DFT results

Task: estimate the harmonic transition-state theory on RPBE//rev-vdW-DF2 result for the reaction Ru(acac)2(CO)2* → Ru(CH3C(O)CHC(CH2)O)(acac)(CO)2* + H* on Ru(0001) precovered with 15.7 Si per nm² (1.59 nm² cell, acac: acetylacetonate) (remark: the search may have missed a lower arrangement of the layer; the barrier may be too low, as DFT didn't follow the whole path; the reactant is unbound in this method, so this means little).
Answer: log10 of the forward rate constant in s⁻¹ (200 °C) 2.7, log10 of the forward rate constant in s⁻¹ (300 °C) 4.2 and log10 of the forward rate constant in s⁻¹ (400 °C) 5.4

Q: What does LAK + Boltzmann transport with a constant mean free path give for Sr3Al2Ge2 (Immm) (relaxed using the r2SCAN functional, a the shortest axis and c the longest) (remark: the same calculation in r2SCAN missed its lab check; so anisotropic that a polycrystal's value can lie far from the mean)?
A: The ordinary weak-field Hall coefficient at 295 K (negative if electron-like) (field along a) is -0.151 ×10⁻¹⁰ m³/C, the ordinary weak-field Hall coefficient at 295 K (negative if electron-like) (field along b) is 0.939 ×10⁻¹⁰ m³/C, the ordinary weak-field Hall coefficient at 295 K (negative if electron-like) (field along c) is 3.06 ×10⁻¹⁰ m³/C and the ordinary weak-field Hall coefficient at 295 K (negative if electron-like) (averaged over directions) is 1.28 ×10⁻¹⁰ m³/C.

Q: What does rev-vdW-DF2 give for CCHCCHCO adsorbed on the Rh(111) surface?
A: The net Bader charge on the adsorbate is -0.89 e, the work function change on adsorption (one adsorbate per 1.01 nm²) is -0.32 eV and the highest harmonic wavenumber of the adsorbate is 3007 cm-1.

Q: What does TASK on r2SCAN geometries give for the F-43m InAs host with beryllium incorporated at 3.12% of the indium lattice positions (5.6×10²⁰ cm⁻³) (regular array of uncharged dopant atoms, r2SCAN+rVV10-optimized cell of the undoped host, spin-orbit effects omitted) (remark: not checked against measurements)?
A: The shift of the valence band edge on doping (aligned at the host's cores) is 0.033 eV, the spectral weight kept by the valence band edge is 98 %, the share of the valence band edge on Be is 0.3 %, the shift of the conduction band edge on doping (aligned at the host's cores) is 0.067 eV, the spectral weight kept by the conduction band edge is 100 % and the share of the conduction band edge on Be is 1.1 %.

Q: What does LAK on r2SCAN geometries give for an O atom (bonded to 2 In and 2 Zn; 3.26 Å from the defect) at interstitial H (charge -1; as a hydroxyl; nearest metals Zn at 2.4 Å, In at 2.5 Å, In at 2.6 Å, In at 2.9 Å and In at 3.1 Å) in amorphous oxide with a metal composition of In:Ga:Zn = 5:1:3 (remark: such values missed their lab check; a learned potential made the glass; it may ionize in a larger cell; metals trap two of the electrons, and in HSE06 such forms are almost never as stable as charge +1; includes a lasting rearrangement of the glass)?
A: The quadrupole coupling C_Q of ¹⁷O is 3.00 MHz.

Q: What does B2GP-PLYP-D3(BJ)//ωB97X-D3(BJ) give for the C2H3F⁺ + H + 2e⁻ channel in electron ionization of gaseous CH2FCH2 (parent molecule: 2-fluoroethyl radical) (remark: not checked against measurements)?
A: The thermochemical threshold energy at 0 K is 11.50 eV.

Task: estimate the HSE06-D3(BJ)//r2SCAN+rVV10 result for the etch step (*O)3Si(SH) + HF(g) → (*O)3SiF + H2S(g) (HF replacing SH) on (101) surface of α-cristobalite SiO2 with a single-silanol density of 4.9 nm⁻² (1.63 nm² slab model) (remark: not checked against measurements).
Answer: adsorption energy before reaction (negative if bound) -0.49 eV, reaction energy (from the separated reactants to the separated products) -0.59 eV, reaction energy (from the separated reactants to the separated products, at the best site found) -0.68 eV, reaction energy (from the separated reactants to the adsorbed products, before desorption) -0.89 eV and desorption energy of the gaseous product 0.30 eV

Q: What does r²SCAN give for an O atom (bonded to 3 In; 2.93 Å from the defect) at an O vacancy (charge +2; the missing O was bonded to 2 In and 1 Ga; nearest metals Ga at 1.8 Å, In at 2.5 Å, In at 2.6 Å, In at 2.9 Å and In at 3.4 Å) in a-In-Ga-O (cation ratio In:Ga = 2:1) (remark: such values missed their lab check; a learned potential made the glass; includes a lasting rearrangement of the glass)?
A: The quadrupole coupling C_Q of ¹⁷O is -4.26 MHz and the field-gradient asymmetry η is 0.86.

Q: What does PBEsol ΔSCF on r2SCAN+rVV10 geometries give for a surface Cu atom (bonded to H and 9 Cu, and to Si of the adsorbate; 0.1 Å above the adsorbate-free surface's top heavy atom; one of 2 alike) beside intact adsorbed SiH4 on bare Cu(111) surface (adsorption density 1.14 nm⁻²) (remark: its lab check passed, but had no case like this)?
A: The core-level Cu 2p3/2 binding energy (from the Fermi level, calibrated to one measured line) is 933.35 eV and the core-level Cu 2p3/2 binding-energy shift (relative to the substrate's own line) is 0.54 eV.

Q: What does scalar-relativistic PBE0 give for a pair of neutral Y and Zr atoms in vacuum (lowest state found, impact parameter b = 0, vs. Ecm) (remark: not checked against measurements)?
A: The distance of closest approach (at 1000 eV) is 0.648 Å and the distance of closest approach (at 3000 eV) is 0.464 Å.

Q: What does r²SCAN give for polar Pca2₁ ZrO2 containing In on 6.25% of cation sites together with compensating O-site vacancies on 1.56% of O sites (zero external stress, single Zr30In2O63 SQS cell, concerted ferroelectric switching by O migration across the cation layers via Pbcm) (remark: not checked against measurements)?
A: The switching barrier is 155.3 meV per formula unit, the energy of the reversed state relative to the start, with the dopants left in place is 11.0 meV per formula unit and the spontaneous polarization (half the charge switched along c) is 68.4 μC/cm².

Q: What does LAK on r2SCAN geometries give for an O atom (bonded to 2 In and 1 Ga; 2.12 Å from the defect) at an O vacancy (charge +2; the missing O was bonded to 1 In and 2 Ga; nearest metals In at 2.2 Å, Ga at 2.2 Å, Ga at 2.3 Å, In at 3.4 Å and Zn at 3.4 Å) in amorphous oxide with a metal composition of In:Ga:Zn = 2:3:1 (remark: such values missed their lab check; a learned potential made the glass)?
A: The quadrupole coupling C_Q of ¹⁷O is 5.32 MHz.

Q: What does ωB97M-V/C-PCM//B3LYP-D4 give for the Y-O bond-breaking reaction in aqueous etching of Y silicate by the F⁻ ion (cluster model Y(OH)2(H2O)-OSi(OH)3) (with 3 extra explicit water molecules and 1 M etchant, route where the new group first attaches to the metal) (remark: this method missed its lab check; includes the metal's uptake of water; the metal may hold too few waters; forms with a further bridge, which can be much lower, were left out)?
A: The Gibbs energy of the reactant complex relative to the separated reactants (25 °C) is -89.1 kJ/mol, the Gibbs energy of the first transition state relative to the separated reactants (Y-F forms, 25 °C) is -45.2 kJ/mol, the Gibbs energy of the first intermediate relative to the separated reactants (with the bond whole and a new group other than water on the metal, 25 °C) is -107.6 kJ/mol, the Gibbs energy of the second transition state relative to the separated reactants (2 H transfers, 25 °C) is -83.7 kJ/mol, the Gibbs energy of the second intermediate relative to the separated reactants (with the bond whole and a new group other than water on the metal, 25 °C) is -80.8 kJ/mol and the Gibbs energy of the product complex relative to the separated reactants (25 °C) is -45.4 kJ/mol.

Q: What does rev-vdW-DF2 give for the C6H6(ads) layer on hex-MoSi2(10-11) (Si-term.) (lateral cell area: 1.78 nm²) (remark: not checked against measurements)?
A: The mean adsorption energy per adsorbate (negative if bound) (0.6 per nm²) is -0.50 eV, the mean adsorption energy per adsorbate (negative if bound) (1.1 per nm²) is -0.50 eV, the mean adsorption energy per adsorbate (negative if bound) (1.7 per nm²) is -0.52 eV, the mean adsorption energy per adsorbate (negative if bound) (2.2 per nm²) is -0.52 eV, the mean adsorption energy per adsorbate (negative if bound) (2.8 per nm²) is -0.50 eV and the mean adsorption energy per adsorbate (negative if bound) (3.4 per nm²) is -0.50 eV.

Task: estimate the rev-vdW-DF2//r2SCAN+rVV10 result for HNMe2 adsorbed on fluorinated rutile TiO2(110), with 5.2 terminal F and 5.2 bridging F per nm² (coverage 0.87 per nm², intact) (remark: not checked against measurements; depends on the slab's thickness; the surface is metastable, as it has a lower form).
Answer: adsorption energy (negative if bound) -0.76 eV

Q: What does r2SCAN+rVV10//rev-vdW-DF2 give for loss of one H atom from adsorbed SiH2F to the surface, forming SiHF* and H*, on Si-terminated CoSi2(111) (remark: the same calculation in rev-vdW-DF2 missed its lab check)?
A: The activation barrier from the adsorbed reactant is 0.04 eV.

Q: What does rev-vdW-DF2 give for solid Ru(C5F5)(C5H5) (C5F5 has SMILES Fc1c(F)c(F)[c-](F)c1F) (molecular crystal, space group P21/m, Z = 2 in the primitive cell, hypothetical structure based on the Fe analogue) (remark: this method missed its lab check on differences between like compounds; probably too high, as the crystal has no thermal expansion or disorder)?
A: The sublimation entropy at 298 K and 1 bar is 185 J/(mol K).

Q: What does DFT-LDA give for ZrO2:(Al,W) in the polar Pca2₁ phase, on 6.25% and 3.12% of cation sites respectively (at zero stress, single quasirandom Zr29Al2WO64 supercell without domain walls, tensor axes: 1 long axis, 3 along P (P = 0 in fluorite)) (remark: not checked against measurements)?
A: The elastic constant C11 is 358 GPa, the elastic constant C22 is 380 GPa, the elastic constant C33 is 373 GPa, the elastic constant C23 is 129 GPa, the elastic constant C13 is 113 GPa and the elastic constant C12 is 142 GPa.

Task: estimate the HSE06 (partly with r2SCAN force constants) + T-matrix and Boltzmann transport result for Na_Zn in ZnInGaO4 (R3m) (ordered host, 1×10²⁰ defects per cm³ in charge state -1, at 300 K, within the RTA, excluding free-carrier scattering) (remark: the same calculation in r2SCAN missed its lab check on dopants that give free carriers; the defect's scattering is probably a little low; the change in the bonds probably reaches beyond the atoms calculated; the real, disordered material conducts heat much less well).
Answer: phonon frequency (below which 50% of the heat is carried) 1.7 THz and phonon mean free path (below which 50% of the heat is carried) 180 nm

Q: What does r2SCAN+rVV10//rev-vdW-DF2 give for HiPr-amd adsorbed on Co/Si-terminated CoSi(100) (HiPr-amd: N,N'-diisopropylacetamidine) (remark: the same calculation in rev-vdW-DF2 missed its lab check; the slab's lower magnetic state isn't used)?
A: The adsorption energy (negative if bound) is -2.27 eV and the formation energy (against CH4(g), NH3(g) and H2(g)) is 5.33 eV.

Task: estimate the CCSD(T)//PBE0-D3(BJ) result for the gas-phase reaction BH2(iPr) → BH3 + propene (remark: the same calculation in ωB97M-V missed its lab check; the saddle lies below the separated products).
Answer: activation enthalpy at 298 K (one step) 80.4 kJ/mol

Task: estimate the r²SCAN result for cleavage through a sheet of Y on Al sites in the (10-10) plane of AlN (P63mc) (wurtzite structure, 1.62 Y per nm² or 1 per 4 primitive cells of the plane, neutral cell, cut between atomic planes 1.79 Å apart, with Al and N outermost on both sides, with Y in the crystal before cleaving).
Answer: Bader charge of Y 1.96 e, shortest Y-N distance 2.162 Å and expansion normal to the sheet 0.12 Å

Q: What does scalar-relativistic CCSD(T) give for a pair of neutral V and Br atoms in vacuum (lowest state found, E(AB) − E(A) − E(B)) (remark: not checked against measurements)?
A: The interaction energy (0.9 Å apart) is 185.6 eV, the interaction energy (1 Å apart) is 117.8 eV, the interaction energy (1.1 Å apart) is 75.52 eV, the interaction energy (1.2 Å apart) is 49.16 eV, the interaction energy (1.3 Å apart) is 31.23 eV and the interaction energy (1.4 Å apart) is 19.47 eV.

Task: estimate the r2SCAN+rVV10 result for the band of the N-H stretch of weakly hydrogen-bonded NH2 bonded to Hf and Si (one mode per cell) at the reacting site before the step N-HfCl3* + NH3 → N-HfCl2(NH2)* + HCl (earlier: HfCl4 binds at N-H and loses Cl as HCl) on β-Si3N4(0001) functionalized with NH2 at 6.0/nm² and NH at 6.0/nm² (A_cell = 1.5 nm²) (remark: not checked against measurements).
Answer: infrared intensity (per cell, field normal to the surface) 30 km/mol